When ordered ZrIn$_{0.5}$Al$_{0.25}$Ga$_{0.25}$ in Cmmm ((001) in-plane biaxial strain of -1%) is calculated with DFT (r2SCAN) (remark: doubtful: the average over energy may be far from the value at the Fermi level itself, and can even change the other way), the electronic density of states near the Fermi level (within about 0.4 eV) is 0.603 states/eV per atom. When V$_6$Ru$_7$ in R$\bar{3}$m (uniaxially strained by +1.5% along [0001]) is calculated with DFT (r2SCAN), the electronic density of states near the Fermi level (within about 0.4 eV) is 1.021 states/eV per atom, the E$_{strained}$ − E$_{unstrained}$ is 2.457 meV atom⁻¹ and the σ (uniaxial, tension positive) is 4.470 GPa. When Pd5Al2 in C2/c is calculated with SCAN, the electronic density of states near the Fermi level (within about 0.4 eV) is 0.384 states/eV per atom. We ran DFT (r2SCAN) on Ga2AlTe4 in C2 (remark: doubtful: the cells may differ in a second way, such as a distortion that only some of them made, so their differences needn't come from the stated change) and found that its electronic density of states near the Fermi level (within about 0.4 eV) is 0.451 states/eV per atom. We ran DFT (PBEsol) on ordered YPt$_5$In$_{1.5}$Ga$_{0.5}$ in Amm2 (at the lattice parameters of Y$_2$Pt$_{10}$Al$_3$Ga) and found that its electronic density of states near the Fermi level (within about 0.4 eV) is 0.274 states/eV per atom. We ran mTASK on Nb$_5$Ir$_7$ in Pmm2 (P = 8 GPa) (remark: doubtful: the average over energy may be far from the value at the Fermi level itself, and can even change the other way) and found that its electronic density of states near the Fermi level (within about 0.4 eV) is 0.710 states/eV per atom. When ordered MgPt$_5$As$_{1.5}$P$_{0.5}$ in C2 is calculated with HSEsol, the electronic density of states near the Fermi level (within about 0.4 eV) is 0.345 states/eV per atom. When Fe$_7$GaAl$_4$ in P$\bar{3}$m1 is calculated with DFT (r2SCAN), the electronic density of states near the Fermi level (within about 0.4 eV) is 0.558 states/eV per atom, the spin polarisation in the vicinity of the Fermi level is -43.23 % and the max. atomic spin moment m$_s$ is 2.663 μB. When CuAu-I-type RhMn is calculated with MVS, the electronic density of states near the Fermi level (within about 0.4 eV) is 0.986 states/eV per atom and the max. atomic spin moment m$_s$ is 3.588 μB. Measurements on RhMn (P4/mmm) find an ordered moment of 2.3 μB (tetragonal CuAu (L1_0) type, for Mn, 77 K, neutron diffraction). We ran vdW-DF-cx on Ta$_4$FeP in P4/mcc ((001) in-plane biaxial strain of -1.2%) and found that its electronic density of states near the Fermi level (within about 0.4 eV) is 0.819 states/eV per atom. We ran DFT-LDA on SnPt3S4Se4 in P3m1 (at 2 GPa) and found that its electronic density of states near the Fermi level (within about 0.4 eV) is 0.202 states/eV per atom. We ran HLE17 on HfFeCoSi in P4$_2$22 and found that its electronic density of states near the Fermi level (within about 0.4 eV) is 0.567 states/eV per atom, its spin polarisation in the vicinity of the Fermi level is 16.84 % and its max. atomic spin moment m$_s$ is 1.304 μB. When Mo$_2$CoPtAl$_8$ in R3 ((10$\bar{1}$0) in-plane biaxial strain of -3%) is calculated with vdW-DF-cx, the electronic density of states near the Fermi level (within about 0.4 eV) is 0.380 states/eV per atom. When ordered Hf$_{0.6}$Ti$_{0.4}$Se$_{1.4}$Te$_{0.6}$ in P3m1 (at the lattice parameters of Hf$_3$Zr$_2$Se$_7$Te$_3$) is calculated with r2SCAN+rVV10, the electronic density of states near the Fermi level (within about 0.4 eV) is 0.323 states/eV per atom. When 1T-vanadium ditelluride (spins antiparallel between neighbouring (0001) planes) is calculated with MS-PBEl, the electronic density of states near the Fermi level (within about 0.4 eV) is 0.590 states/eV per atom and the max. atomic spin moment m$_s$ is 1.530 μB. When URh₂Ge₂ in I4/mmm (under uniaxial strain of +0.8% in the [100] direction) is calculated with DFT-LDA, the electronic density of states near the Fermi level (within about 0.4 eV) is 1.645 states/eV per atom, the max. atomic spin moment m$_s$ is 1.784 μB, the E$_{strained}$ − E$_{unstrained}$ is 0.553 meV atom⁻¹ and the σ (uniaxial, tension positive) is 1.098 GPa. When PtNi$_3$Si$_4$ in Cmc2$_1$ ([100]–[010] shear strain: +1.5%) is calculated with optB88-vdW, the electronic density of states near the Fermi level (within about 0.4 eV) is 0.294 states/eV per atom. When BaIn in Pm$\bar{3}$m is calculated with DFT (PBEsol), the electronic density of states near the Fermi level (within about 0.4 eV) is 0.799 states/eV per atom and the energy difference ΔE with respect to the P$\bar{1}$ phase is 42.40 meV atom⁻¹. When MoTe2 in P21/m (+2.25% shear strain between [001] and [010]) is calculated with r2SCAN+D3(BJ), the electronic density of states near the Fermi level (within about 0.4 eV) is 0.304 states/eV per atom, the E$_{strained}$ − E$_{unstrained}$ is 1.011 meV atom⁻¹ and the shearing stress is 0.559 GPa. We ran v2-sregTM on Co$_2$PtSiGe in Amm2 (P = 4 GPa) and found that its electronic density of states near the Fermi level (within about 0.4 eV) is 0.580 states/eV per atom and its max. atomic spin moment m$_s$ is 1.161 μB. We ran HSE06+D3(BJ) on Pd$_3$TaTeSe$_7$ in Pm (uniaxially strained by +2.4% along [001]) and found that its electronic density of states near the Fermi level (within about 0.4 eV) is 0.298 states/eV per atom, its E$_{strained}$ − E$_{unstrained}$ is 2.889 meV atom⁻¹ and its σ (uniaxial, tension positive) is 1.923 GPa. When Pb2SbTe2Se in Pm is calculated with optB88-vdW, the electronic density of states near the Fermi level (within about 0.4 eV) is 0.353 states/eV per atom. We ran DFT-LDA on Mg$_3$PdAu$_5$Zn$_3$ in Imm2 (uniaxially strained by +0.5% along [100]) and found that its electronic density of states near the Fermi level (within about 0.4 eV) is 0.255 states/eV per atom. When Ni2Si in Pnma (+2% uniaxial strain along [010], other dimensions held) is calculated with DFT (PBEsol), the electronic density of states near the Fermi level (within about 0.4 eV) is 0.431 states/eV per atom, the E$_{strained}$ − E$_{unstrained}$ is 4.781 meV atom⁻¹ and the σ (uniaxial, tension positive) is 6.995 GPa. We ran rev-vdW-DF2 on SnAs$_4$Se$_7$ in P$\bar{3}$m1 (at the lattice parameters of SnSb$_4$Se$_7$) and found that its electronic density of states near the Fermi level (within about 0.4 eV) is 0.307 states/eV per atom, its C$_{11}$ is 60.43 GPa, its C$_{12}$ is 11.70 GPa, its C$_{13}$ is 0.90 GPa, its C$_{33}$ is -1.68 GPa and its C$_{44}$ is 9.01 GPa. When MgHg2Hf3Ti3Ag3 in Cmm2 (+0.5% uniaxial strain along [010]) is calculated with DFT (PBEsol), the electronic density of states near the Fermi level (within about 0.4 eV) is 0.635 states/eV per atom, the E$_{strained}$ − E$_{unstrained}$ is 0.051 meV atom⁻¹ and the σ (uniaxial, tension positive) is 0.362 GPa. When MnAl$_3$ in P4$_2$/mnm ((001) in-plane biaxial strain of -0.8%) is calculated with DFT (PBEsol), the electronic density of states near the Fermi level (within about 0.4 eV) is 0.402 states/eV per atom, the spin polarisation in the vicinity of the Fermi level is 30.75 %, the max. atomic spin moment m$_s$ is 0.942 μB, the E$_{strained}$ − E$_{unstrained}$ is 1.151 meV atom⁻¹ and the mean in-plane stress σ$_∥$ (positive = tensile) is -1.210 GPa. When W$_2$Mo$_2$CrN$_5$ in P3m1 (P3m1 ordering, 14% unlike pairs) is calculated with DFT (PBEsol), the electronic density of states near the Fermi level (within about 0.4 eV) is 0.625 states/eV per atom and the energy relative to the P3m1 ordering with 9% unlike pairs is 3.766 meV atom⁻¹. We ran r2SCAN+SOC on AgRu2Al3In in Amm2 (+1.2% biaxial strain in the (001) plane) and found that its electronic density of states near the Fermi level (within about 0.4 eV) is 0.376 states/eV per atom. When Ni$_5$Al$_3$ in P3m1 (spin polarization neglected) is calculated with DFT (PBEsol), the electronic density of states near the Fermi level (within about 0.4 eV) is 1.254 states/eV per atom and the energy with respect to the ferromagnetically initialized state is 13.80 meV per Ni atom. When germanium antimonide in Pmna (at the lattice parameters of SnSb) is calculated with DFT (r2SCAN) (remark: doubtful), the electronic density of states near the Fermi level (within about 0.4 eV) is 0.516 states/eV per atom. We ran DFT (r2SCAN) on TiGe2 in Pnma (on the lattice of WGe2) (remark: doubtful: a control may not isolate what it is meant to, or may not be quite as described) and found that its electronic density of states near the Fermi level (within about 0.4 eV) is 0.363 states/eV per atom.